Calculated properties

Compound  Symmetry  Case  Functional  Result
MnPd5  Cmmm  -  PBEsol  density ρ 11.30 g/cm3; mean nearest-neighbour (NN) spacing 2.707 Å; lattice constant a 3.845 Å; b-axis lattice constant 11.60 Å; cell length c 3.870 Å; Pd-site bond length averaged over the 12 nearest neighbours 2.732 Å
CaBi2S4  I422  on the lattice of CaIn2S4  HSE06  calculated band-gap energy 0.00 eV
tetragonal MgZrF<sub>6</sub>  #123  +1.6% biaxial strain in the (001) plane  SevenNet-0 (machine-learned potential)  atomic volume 17.7 Å³ per atom
KSnS2  R-3m  -  RPA@r2SCAN  ΔE<sub>f</sub> -0.87 eV per atom